Calculated properties

hexagonal Nb-Ni-Sn compound NbNiSn (P6_3mc)
functional: DFT-r2SCAN
computed band gap: 0.00 eV

trigonal strontium zinc tantalate (P-3m1)
functional: DFT-HSE06
computed band gap: 5.00 eV

orthorhombic cesium vanadium sulfide Cs3VS4 (Pnma)
functional: DFT-HSE06
computed band gap: 2.88 eV

B2TeO6 (R-3)
functional: r2SCAN+rVV10
computed band gap: 4.04 eV

orthorhombic lead gallium oxide PbGa2O4 (Ama2)
functional: DFT-HSE06
computed band gap: 4.78 eV

AlPS4 (P-42c)
functional: DFT-HSE06
computed band gap: 3.30 eV

cubic indium monosulfide (Fm-3m)
functional: DFT-PBEsol
computed band gap: 0.00 eV
measured: InS (β, orthorhombic, Pnnm): band gap 2.07 eV (indirect)

orthorhombic rubidium sodium copper chloride RbNa2CuCl4 (Cmcm)
functional: DFT-HSE06
computed band gap: 4.18 eV